With r²SCAN, we obtain for Co3Ni3P2S [P-62m, #189] a volume of 10.6 Å³/atom.

With r2SCAN+rVV10, we obtain for Ga2TaTe5 [P-1, #2] a volume of 30.5 Å³/atom.

Calculations on Ni2O(SeO4) [I4_1/amd, #141] with r2SCAN+U yield a volume of 11.8 Å³/atom.

With r2SCAN+U, we obtain for CuNiHfO4 [P-1, #2] a volume of 10.5 Å³/atom.

With r²SCAN, we obtain for PdSnGe [Pmn21] a volume of 20.2 Å³/atom.

With r²SCAN, we obtain for YNbF6 [P4_2/mcm, #132] a volume of 13.2 Å³/atom.

Calculations on Cu5(BO3)Se [R32, #155] with r2SCAN+rVV10 yield a volume of 12.3 Å³/atom.

Calculations on MgMnScO4 [R-3m, #166] with r2SCAN+U yield a volume of 11.3 Å³/atom.

With r²SCAN, we obtain for Ca2CuFeO3S [P4/nmm, #129] a volume of 13.5 Å³/atom.

With GGA-PBEsol, we obtain for Zr2Fe3Al [P63/mmc] a volume of 14.3 Å³/atom.

With r²SCAN, we obtain for Y2CoTi2N5 [P-1] a volume of 11.3 Å³/atom.

Calculations on VZnC [P2/m, #10] with r²SCAN yield a volume of 10.8 Å³/atom.

With r2SCAN+rVV10, we obtain for Hg4PoTe3 [P3_121, #152] a volume of 31.4 Å³/atom.

With HSE, we obtain for Mo2SiO5 [I4_1/amd, #141] a volume of 12.3 Å³/atom.

Calculations on BaYO(BO3) [P3121] with r²SCAN yield a volume of 14.6 Å³/atom.

Calculations on Fe6O8(OH)2·H2O [C2, #5] with r2SCAN+U+rVV10 yield a volume of 9.0 Å³/atom.

With r2SCAN+rVV10, we obtain for thiodithiazyl dichloride (N2S3Cl2) [P2_1, #4] a volume of 20.8 Å³/atom.

With r2SCAN+U, we obtain for Ni3NbO6 [Pbcn] a volume of 10.4 Å³/atom.

With r²SCAN, we obtain for MnCo3Ni4Ge4 [Pnnm, #58] a volume of 11.8 Å³/atom.

Calculations on Ba4CoS5 [Pca2_1, #29] with r²SCAN yield a volume of 30.1 Å³/atom.

With r²SCAN, we obtain for Na4Ba8IBr3O24 [Pm-3m, #221] a volume of 13.9 Å³/atom.

With r2SCAN+rVV10, we obtain for La2Ni2Se5 [P2_1/c, #14] a volume of 22.0 Å³/atom.

With r2SCAN+rVV10, we obtain for Zr2PtSb4 [Pbam, #55] a volume of 24.8 Å³/atom.

Calculations on SrFe2O5 [C2/m] with r2SCAN+U yield a volume of 11.7 Å³/atom.